Formula  Space group  System  Theory  Result  experimental value
Zr4CuC2N(11-20) surface  R-3m  d_slab = 6.6 Å  HSE06  theoretical band gap 0.0 eV  -
KRb4AuO2Te  P4/mmm  -  PBEsol  mean electronic relative permittivity 3.469; long-wavelength refractive index (mean over directions) 1.862  -
ZrHf2SeS5  Cm  -  rev-vdW-DF2  hole mass (harmonic mean over directions) 0.648 m_e; shear modulus (Hill average) 26.10 GPa; Young's modulus (Hill average) 63.35 GPa; highest zone-centre vibration of the computed cell 315.7 cm⁻¹; energy of mixing from ZrHf2Se6 and ZrHf2S6 in the P-31m structure 1.401 meV/atom; Poisson's ratio (Hill average) 0.214  -
Na2GaAlO4  I-4  -  PBEsol  elastic constant C44 58.41 GPa; highest zone-centre vibration of the computed cell 749.8 cm⁻¹; Poisson's ratio (Hill average) 0.301; longitudinal speed of sound in a polycrystal 5.993 km/s; transverse speed of sound in a polycrystal 3.196 km/s; elastic Debye temperature 456.7 K  -
α-cristobalite SiO2  P41212  C substituting for O (C(O)), 12.5% C-doped  HSE06  theoretical widest gap near the Fermi level 3.756 eV; theoretical gap between filled and empty levels 3.756 eV; net spin moment of the cell 2 μB; largest spin moment on one atom 1.031 μB  undoped SiO2 (α-quartz, P3121): band gap 8.9 eV
BaIrCu  C2/m  (100) surface, 21.2 Å film  PBEsol  density of states within about 0.2 eV of the Fermi level 0.420 states/eV per atom  -
NdRu2Si2  I4/mmm  -  PBEsol  density of states within about 0.4 eV of the Fermi level 1.518 states/eV per atom; spin polarisation near the Fermi level 66.90 %; largest spin moment on one atom 2.960 μB  ordered moment 3.23 μB (for Nd)
Ba2OHI  C2/m  -  HISS  theoretical smallest direct gap 5.068 eV; hole mass (harmonic mean over directions) 2.003 m_e  -